compound & symmetry & case & theory & remark & result \\
\hline
SiBr$_4$ on clean RuAl(110) & - & coverage 1.00 per nm², intact & r2SCAN+rVV10 & this method missed its lab check; at best metastable, as a reacted form is lower in r2SCAN+rVV10 & adsorption energy, defined as E(adsorbate/surface) − E(surface) − E(free adsorbate) -1.26 eV \\
HfZrO$_4$ & #7 & vacancy–H complex ($\mathrm{Vac_{Zr}}$–$\mathrm{H_{i}}$), polar orthorhombic phase, Hf and Zr in alternate (001) planes, charge -1 & DFT-r2SCAN & such values missed their lab check, which had only other elements & Hf 4f initial-state CLS (binding-energy scale, perfect-crystal reference) of one atom at a distance of 4.0 Å from the defect centre -0.35 eV \\
wurtzite AlN & #186 & C atom occupying an Al lattice site, charge 0, spin 1/2, about Cs symmetry, nucleus: N with 1 C at 1.48 Å and 3 Al at 1.94 to 2.03 Å, 1.48 Å from the atom with the most spin & PBEsol on HSE06 geometries & - & isotropic ¹⁴N hfcc -2.29 MHz; ¹⁴N anisotropic hyperfine constant b (A∥ = a + 2b) 1.90 MHz; e²Qq/h (¹⁴N) 3.03 MHz; N↑ − N↓ in the atom's Voronoi cell 0.039 electrons \\
corundum (Al$_2$O$_3$) & - & Si–vacancy complex ($\mathrm{Si_{Al}}$–$\mathrm{Vac_{Al}}$), charge -2, atom: O with 1 Si at 1.76 Å and 2 Al at 1.80 to 1.81 Å, 1.8 Å from the defect & DFT-r2SCAN & - & net Bader charge on O in the ground state -1.64 e; defect-induced change in the Bader charge on oxygen 0.03 e \\
the reaction CH2CHCHCHCHCH* → CH2CHCHCCHCH* + H* on Cu(111) & - & - & harmonic transition-state theory on r2SCAN+rVV10//rev-vdW-DF2 & the same calculation in rev-vdW-DF2 missed its lab check on barriers & log10(k$_1$/s⁻¹), forward step, T = 200 °C 2.6; log10(k$_1$/s⁻¹), forward step, T = 300 °C 4.4; log10(k$_1$/s⁻¹), forward step, T = 400 °C 5.7; log10 of the backward rate constant in site⁻¹ s⁻¹ at 300 °C and unit coverages 6.7 \\
single Ne atom on a pristine freestanding hexagonal SiO$_2$ bilayer & - & - & r2SCAN+rVV10 & r2SCAN+rVV10 missed its lab check on the few such cases measured & permeation TS energy (gas-phase reference) 0.107 eV; energy of the physisorbed state relative to the separated adsorbate and surface -0.086 eV; adsorption energy in the well inside the pore (vs. free gas, negative if bound) -0.178 eV; permeation barrier from the physisorbed state 0.194 eV; height of the highest peak of the crossing energy profile above the well within the opening 0.285 eV \\
reaction Mo(C6H6)(CO)3(g) + 3/2 H2O2(g) → Mo(s) + C6H6(g) + 3 CO2(g) + 3/2 H2(g) & - & - & ωB97M(2) with measured sublimation enthalpies & the same calculation in ωB97M-V missed its lab check & enthalpy change of the reaction at 298 K -5.61 eV \\
reactant complex of the gas-phase reaction Ru(chd)(CO)2 + Si(NH2)4 → RuH(NHSi(NH2)3)(chd)(CO)2 & - & singlet; second reactant: a molecular model of an amino group; surface modeled: silicon nitride; chd: 1,3-cyclohexadiene & r2SCAN-D4//ωB97X-D3(BJ) & not checked against measurements & ΔH_298 with respect to the isolated reactants -106.5 kJ/mol \\
3C-SiC & #216 & N atom occupying a C lattice site, charge +1, no free-carrier scattering, 1e20 defects/cm³ & HSE06 (partly with r2SCAN force constants) + T-matrix and Boltzmann transport & the same calculation in r2SCAN missed its lab check on dopants that give free carriers; the defect's scattering is probably a little low; the change in the bonds probably reaches beyond the atoms calculated & mean phonon scattering rate at 2 THz due solely to defect-induced IFC changes 0.0012 ns⁻¹; mean phonon scattering rate at 3 THz due solely to defect-induced IFC changes 0.0075 ns⁻¹; mean phonon scattering rate at 4 THz due solely to defect-induced IFC changes 0.032 ns⁻¹; mean phonon scattering rate at 6 THz due solely to defect-induced IFC changes 0.28 ns⁻¹; mean phonon scattering rate at 8 THz due solely to defect-induced IFC changes 1.5 ns⁻¹; mean phonon scattering rate at 12 THz due solely to defect-induced IFC changes 9.8 ns⁻¹ \\
amorphous In-Ga-Zn oxide (In:Ga:Zn = 1:3:6) & - & In atom (bonded to 5 O; 3.83 Å from the defect) at an O vacancy (charge 0; the missing O was bonded to 2 Ga and 1 Zn; nearest metals Ga at 1.3 Å, Ga at 1.3 Å, Zn at 3.0 Å, Zn at 3.0 Å and Zn at 3.5 Å) & HSE06 on r2SCAN geometries & such values missed their lab check, which had only other elements; a learned potential made the glass; includes a lasting rearrangement of the glass & ¹¹⁵In nuclear quadrupole coupling constant (C_Q) 194 MHz \\
wurtzite-type AlN with gallium substituted on 16.7% of the cation sites & - & stress-free, one quasi-random Al40Ga8N48 cell & DFT-HSE06 & this method missed its lab check & calculated band gap E$_g$ (counting any defect levels) 5.2 eV \\
amorphous In-Ga-Zn oxide (In:Ga:Zn = 1:3:2) & - & O atom (bonded to 3 Ga at 1.86 Å), defect-free, quenched sample 1 & HSE06 on r2SCAN geometries & such values missed their lab check; a learned potential made the glass & C_Q(¹⁷O) 6.06 MHz \\
β-Ga$_2$O$_3$ & #12 & Ta atom occupying a Ga lattice site, charge +2, on the Ga site with 6 O at 1.94 to 2.07 Å & DFT-r2SCAN & - & average net Bader charge of 2 oxygen atoms at a distance of 1.9 Å from the defect centre -1.25 e; average net Bader charge of 2 oxygen atoms at a distance of 2.0 Å from the defect centre -1.28 e; average net Bader charge of 2 oxygen atoms at a distance of 2.1 Å from the defect centre -1.31 e; average net Bader charge of 2 gallium atoms at a distance of 3.1 Å from the defect centre 2.00 e; average net Bader charge of 2 gallium atoms at a distance of 3.2 Å from the defect centre 2.00 e; net Bader charge of one oxygen atom located 3.3 Å from the centre of the defect -1.29 e \\
the gas-phase ion-pair formation e⁻ + ReO3F → ReO3⁺ + F⁻ + e⁻ & - & - & B2GP-PLYP-D3(BJ)//ωB97X-D3(BJ) & not checked against measurements & thermochemical threshold at 0 K 12.38 eV \\
decomposition of adsorbed MoOI$_4$ to adsorbed MoI$_4$ and adsorbed O on the silicon-terminated (10$\bar{1}$1) face of hexagonal MoSi$_2$ & - & - & harmonic transition-state theory on rev-vdW-DF2 & this method missed its lab check on barriers; the saddle has no imaginary mode on a rigid slab; further bonds break past the saddle & log10(k$_1$/s⁻¹), forward step, T = 200 °C 9.5; log10(k$_1$/s⁻¹), forward step, T = 300 °C 10.0; log10(k$_1$/s⁻¹), forward step, T = 400 °C 10.3; log10 of the reaction probability per incident gas molecule at 300 °C 0.0 \\
Ru(0001), with a quarter layer of O in hcp hollows (2×2) & - & C atom (bonded to 3 H and N; one of 10 alike) of intact adsorbed Ta(NMe2)5, coverage 0.99 per nm² & PBEsol ΔSCF on r2SCAN+rVV10 geometries & not checked against measurements; the hole is probably overscreened in this small cell & C 1s core-electron binding energy shift ΔCEBE relative to C with 3 H and N as bonded neighbours in Ta(NMe2)5 vapour, after adding the work function of the surface without the adsorbate 0.24 eV \\
amorphous In-Ga-Zn oxide (In:Ga:Zn = 1:1:2) & - & In atom (neighbours O at 2.10, 2.14, 2.19, 2.20, 2.22 and 2.30 Å; nearest metal Zn at 2.96 Å), defect-free, quenched sample 1 & DFT-r2SCAN & not checked against measurements; a learned potential made the glass & initial-state contribution to the In 1s binding energy shift from the average over In atoms in the defect-free film -0.27 eV \\
activated complex through which Zn(C$_2$H$_5$)$_2$ and Si$_2$H$_6$ exchange ligands in the gas phase to form ZnH(C$_2$H$_5$) and CH$_3$CH$_2$SiH$_2$SiH$_3$ & - & singlet path & ωB97X-D3(BJ) & - & bond-forming Si···C distance 2.29 Å; Mayer bond order of the developing silicon–carbon bond 0.53 \\
hydroxylated monoclinic HfO$_2$($\bar{1}$11) surface (2.3 terminal OH/nm², 2.3 bridging OH/nm²) & - & C atom (in C2H6HfN; bonded to 3 H and N; one of 2 alike) of the adsorbed product of the step O-H* + (O)2Hf(NMe2)2* → (O)3Hf(NMe2)* + HNMe2 (earlier: Hf(NMe2)4 binds at O-H and loses NMe2 as HNMe2, then the grafted group loses NMe2 as HNMe2 to another O-H), coverage 0.76 per nm² & r2SCAN ΔSCF on r2SCAN+rVV10 geometries & its lab check passed, but had no case like this; the product may have lower forms & binding energy E$_b$ of the carbon 1s level with respect to the vacuum level of the surface without adsorbates (calibrated to one measured line) 290.45 eV \\
InGaZnO$_4$ (amorphous, low density, 5.53 g/cm³) & - & H atom (neighbours Zn at 1.55 Å (which has 2 O), Zn at 1.81 Å (4 O); nearest O at 2.56 and 2.56 Å) at an O vacancy holding two H (charge 0; as two H on metals; the missing O was bonded to 3 In and 1 Ga; nearest metals Ga at 1.9 Å, In at 2.3 Å, In at 2.4 Å, In at 2.8 Å and In at 3.6 Å) & DFT-r2SCAN & such values missed their lab check, which had only other elements; a learned potential made the glass; includes a lasting rearrangement of the glass & C_Q(²H) 0.076 MHz; EFG asymmetry parameter η 0.28 \\
H_i in the interfacial region of GeO$_2$ on Ge(001) & - & 1.7 Å into the amorphous GeO2 from interface 1, bonded to 1 O at charge +1, bonded to 1 H at charge -1 & DFT-r2SCAN & one site in one model; its rebonding leaves an atom further out short of a bond; the defect moves or rebonds away from this site; its depth differs with its charge; the same calculation in HSE06 missed its lab check & E(+1/-1) − E$_V$, with E$_V$ of Ge 0.17 eV \\
an O vacancy with added NH near the interface of amorphous SiO2 on amorphous InGaZnO4 & - & 1.3 Å into the amorphous InGaZnO4 from interface 1 & TASK & one site in one model; one charge is only metastable; the glass itself may hold the carrier; the passivant doesn't stay bonded at the defect; includes a wider rearrangement of the stack; an unsure charge correction; the same calculation in HSE06 missed its lab check & (+4/+3) charge transition level above the VBM of amorphous InGaZnO$_4$ -0.52 eV \\
rutile-type TiO$_2$ with 4 substitutional F on the O sublattice and 1 vacancy on the Ti sublattice per 16-formula-unit cell & - & lowest arrangement found, stress-free, space group P1 & DFT (LDA) & not checked against measurements & calculated band gap E$_g$ 2.0 eV \\
dissociation of adsorbed Ta(CH$_3$) into Ta(CH$_2$)* and H* on Si-terminated TaSi$_2$(10$\bar{1}$2) & - & - & rev-vdW-DF2 & the barrier may be too low, as DFT didn't follow the whole path & C–H distance in the transition state, breaking bond 1.70 Å; magnitude of the TS imaginary frequency with the slab atoms held fixed 826 cm^-1; net atomic Bader charges summed over the adsorbate in the transition state -0.08 e; zero-point energy correction to the forward activation energy -0.08 eV \\